Computed values

According to GGA-PBEsol, PdPt3Sn8 (Pm-3m, #221) (remark: doubtful) has a real refractive index (589 nm) of 2.967 and a real refractive index (193 nm) of 0.956.